First-principles data

According to r²SCAN, cubic WCs<sub>2</sub>Br<sub>6</sub> [Fm-3m, No. 225] has a D(E) averaged from about 0.2 eV below to about 0.2 eV above E<sub>F</sub> of 1.384 states/eV per atom. According to HSE12s, a (11-20) film of Sc4Pt2CuZn (about 9 Å thick ({110} on the underlying cubic axes), with Ni for the outermost Cu) has a D(E) averaged from about 0.2 eV below to about 0.2 eV above E<sub>F</sub> of 0.622 states/eV per atom. At the PBEsol level, a (11-20)-oriented hexagonal CrMoTa<sub>2</sub>N<sub>4</sub> surface [P-6m2, No. 187] (5.7-Å-thick slab) (remark: doubtful) shows a D(E) averaged from about 0.2 eV below to about 0.2 eV above E<sub>F</sub> of 0.457 states/eV per atom and a spin polarization around the Fermi energy of -13.41 %. At the HSE06 level, a (001)-oriented orthorhombic CoHfSi<sub>2</sub> surface [Cmcm, No. 63] (7.8-Å-thick slab) shows a D(E) averaged from about 0.2 eV below to about 0.2 eV above E<sub>F</sub> of 0.318 states/eV per atom. According to r²SCAN, monoclinic CoZrScSi<sub>2</sub> [C2/m, No. 12] has a D(E) averaged from about 0.2 eV below to about 0.2 eV above E<sub>F</sub> of 0.492 states/eV per atom. According to HSE06, a (110)-oriented tetragonal RhCr surface [P4/mmm, No. 123] (9.2-Å-thick slab) has a D(E) averaged from about 0.2 eV below to about 0.2 eV above E<sub>F</sub> of 0.512 states/eV per atom, a spin polarization around the Fermi energy of 64.31 % and a highest spin magnetic moment among all atomic sites of 3.901 μ_B. According to PBEsol, a (100)-oriented tetragonal Ru<sub>2</sub>USi<sub>2</sub> surface [I4/mmm, No. 139] (6.2-Å-thick slab) (remark: not the ground state) has a D(E) averaged from about 0.2 eV below to about 0.2 eV above E<sub>F</sub> of 1.825 states/eV per atom, a spin polarization around the Fermi energy of 61.30 % and a highest spin magnetic moment among all atomic sites of 1.985 μ_B. At the r²SCAN+SOC level, tetragonal Mo<sub>2</sub>NbTa<sub>3</sub> [P4/mmm, No. 123] shows a D(E) averaged from about 0.2 eV below to about 0.2 eV above E<sub>F</sub> of 0.931 states/eV per atom. According to PBEsol, a (10-10)-oriented hexagonal GaHf<sub>6</sub>Sb<sub>2</sub> surface [P-62m, No. 189] (19.4-Å-thick slab) has a D(E) averaged from about 0.2 eV below to about 0.2 eV above E<sub>F</sub> of 0.719 states/eV per atom. According to LDA, the (001) surface of YNi4Sn6 [I-42m] (13.9 Å film) has a D(E) averaged from about 0.2 eV below to about 0.2 eV above E<sub>F</sub> of 0.552 states/eV per atom. According to WC, a (100) film of TiIrAu (about 13 Å thick (on the ordered crystal's own axes), with Pt for the outermost Au) (remark: doubtful) has a D(E) averaged from about 0.2 eV below to about 0.2 eV above E<sub>F</sub> of 0.812 states/eV per atom. According to PBEsol, a thin (10-10)-oriented layer of Al<sub>3</sub>Pd<sub>2</sub>RhHf<sub>3</sub> (~12 Å thick, indexed on the ordered crystal's axes) has a D(E) averaged from about 0.2 eV below to about 0.2 eV above E<sub>F</sub> of 0.763 states/eV per atom. According to HSE06, the (101) surface of Ta4Rh5In [P4/mmm] (8.5 Å film) has a D(E) averaged from about 0.2 eV below to about 0.2 eV above E<sub>F</sub> of 0.572 states/eV per atom. At the HSE06 level, tetragonal Co<sub>4</sub>Ir [I4/mmm, No. 139] shows a D(E) averaged from about 0.2 eV below to about 0.2 eV above E<sub>F</sub> of 0.412 states/eV per atom, a spin polarization around the Fermi energy of -38.57 % and a highest spin magnetic moment among all atomic sites of 2.104 μ_B. At the r²SCAN level, a (10-10)-oriented hexagonal In<sub>3</sub>PtIr<sub>2</sub>Mg<sub>3</sub> surface [P-62m, No. 189] (6.6-Å-thick slab) (remark: doubtful) shows a D(E) averaged from about 0.2 eV below to about 0.2 eV above E<sub>F</sub> of 0.505 states/eV per atom. According to HISS+SOC, a (100)-oriented tetragonal LaSrSi<sub>4</sub> surface [I-4m2, No. 119] (8.7-Å-thick slab) has a D(E) averaged from about 0.2 eV below to about 0.2 eV above E<sub>F</sub> of 0.346 states/eV per atom. According to r²SCAN, a (100)-oriented orthorhombic Ga<sub>5</sub>Co<sub>2</sub>La surface [Immm, No. 71] (7.9-Å-thick slab) has a D(E) averaged from about 0.2 eV below to about 0.2 eV above E<sub>F</sub> of 0.737 states/eV per atom. At the PBEsol level, a thin (11-20)-oriented layer of ZnIrLa (thickness ~11 Å, Pt replacing the outermost Ir atoms) shows a D(E) averaged from about 0.2 eV below to about 0.2 eV above E<sub>F</sub> of 0.687 states/eV per atom. According to HSE06, a (100)-oriented orthorhombic Sc<sub>5</sub>Si<sub>2</sub>Te<sub>2</sub> surface [Cmce, No. 64] (14.2-Å-thick slab) has a D(E) averaged from about 0.2 eV below to about 0.2 eV above E<sub>F</sub> of 0.713 states/eV per atom. At the r²SCAN level, a thin (110)-oriented layer of AgAuScY (thickness ~10 Å, Cu replacing the outermost Ag atoms) shows a D(E) averaged from about 0.2 eV below to about 0.2 eV above E<sub>F</sub> of 0.869 states/eV per atom. At the PBEsol level, tetragonal Pd<sub>8</sub>Mo [I4/mmm, No. 139] shows a D(E) averaged from about 0.2 eV below to about 0.2 eV above E<sub>F</sub> of 0.884 states/eV per atom. According to PBEsol, a (110)-oriented tetragonal GaNi<sub>2</sub>Si surface [P4/mmm, No. 123] (5.9-Å-thick slab) has a D(E) averaged from about 0.2 eV below to about 0.2 eV above E<sub>F</sub> of 0.453 states/eV per atom. At the r²SCAN level, the (100) surface of LaCuZnGa2 [I-4m2] (8.5 Å film) shows a D(E) averaged from about 0.2 eV below to about 0.2 eV above E<sub>F</sub> of 0.605 states/eV per atom. According to LDA, a thin (001)-oriented layer of RuNb<sub>2</sub> (thickness ~10 Å, V replacing the outermost Nb atoms) has a D(E) averaged from about 0.2 eV below to about 0.2 eV above E<sub>F</sub> of 1.395 states/eV per atom, a spin polarization around the Fermi energy of 13.90 % and a highest spin magnetic moment among all atomic sites of 1.565 μ_B.